Computed values

r2SCAN on HSE06 geometries gives a pair made of interstitial O and interstitial O (O$_\text{i}$–O$_\text{i}$) in monoclinic ZrO$_2$ [No. 14] (charge +1, spin 1/2, about C1 symmetry, nucleus: O with 1 O at 1.36 Å and 3 Zr at 2.22 to 2.83 Å, part of the defect and with the most spin) a site spin magnetisation (Voronoi-cell integration) of 0.519 electrons.
HSE06 gives Cu on the Hf site (Cu$_\text{Hf}$) in monoclinic HfO$_2$ (charge -1, spin 1, about C1 symmetry, nucleus: Cu with 6 O at 1.92 to 2.31 Å, part of the defect and with the most spin) (remark: the ground state is unsure) a site spin magnetisation (Voronoi-cell integration) of 1.031 electrons, a site-projected net spin of s character (PAW sphere) of -0.008 electrons, a l = 1 component of the spin population in the atom's PAW sphere of -0.003 electrons and a d-orbital spin population in the atom's PAW sphere of 1.046 electrons.
DD-PBE0 on HSE06 geometries predicts that Au on Si's site next to C on Si's site in diamond cubic Si [Fd-3m] (charge -1, spin 1, about C3v symmetry, nucleus: Si with 4 Si at 2.35 to 2.38 Å, 5.51 Å from the atom with the most spin, mean of 3 alike) has a site spin magnetisation (Voronoi-cell integration) of 0.007 electrons.
DD-PBE0 on HSE06 geometries gives La on the Zr site (La$_\text{Zr}$) in ordered Hf$_{0.5}$Zr$_{0.5}$O$_2$ [No. 7] (polar orthorhombic phase, Hf and Zr in alternate (001) planes, charge 0, spin 1/2, about C1 symmetry, nucleus: Hf with 7 O at 2.02 to 2.27 Å, 4.02 Å from the atom with the most spin) (remark: a lower, rearranged state exists) a site spin magnetisation (Voronoi-cell integration) of 0.008 electrons.
DD-PBE0 on HSE06 geometries predicts that a pair made of a H interstitial defect and O on the C site (H$_\text{i}$–O$_\text{C}$) in 4H-SiC (4H polytype, charge 0, spin 1/2, on the quasi-cubic site of C, about C1 symmetry, nucleus: Si with 1 H at 1.74 Å and 3 C at 1.86 to 1.89 Å, with the most spin) (remark: this charge is never the stable one) has a site spin magnetisation (Voronoi-cell integration) of 0.286 electrons.
HSE06 gives a pair made of the Si vacancy and P on the Ge site (V$_\text{Si}$–P$_\text{Ge}$) in zinc-blende Si$_{0.5}$Ge$_{0.5}$ (an ordered alloy, charge -2, spin 1/2, about Cs symmetry, nucleus: P with 3 Si at 2.30 Å, part of the defect, 3.66 Å from the atom with the most spin) a site spin magnetisation (Voronoi-cell integration) of 0.007 electrons and a d-orbital spin population in the atom's PAW sphere of 0.001 electrons.
HSE06 gives the vacancy (V$_\text{Ge}$) in Ge (at the measured lattice, charge -3, spin 1/2, about C1 symmetry, nucleus: Ge with 4 Ge at 2.46 to 2.53 Å, 2.53 Å from the atom with the most spin) (remark: probably depends on the cell's size; sensitive to the k-mesh) a site spin magnetisation (Voronoi-cell integration) of 0.063 electrons, a site-projected net spin of s character (PAW sphere) of 0.007 electrons, a l = 1 component of the spin population in the atom's PAW sphere of 0.029 electrons and a d-orbital spin population in the atom's PAW sphere of 0.002 electrons.
DD-PBE0 on HSE06 geometries gives a vacancy of O next to a vacancy of Si in α-quartz SiO2 [P3221] (charge +1, spin 1/2, about C1 symmetry, nucleus: Si with 4 O at 1.58 to 1.89 Å, 2.84 Å from the atom with the most spin) (remark: this charge is never the stable one) a site spin magnetisation (Voronoi-cell integration) of -0.001 electrons.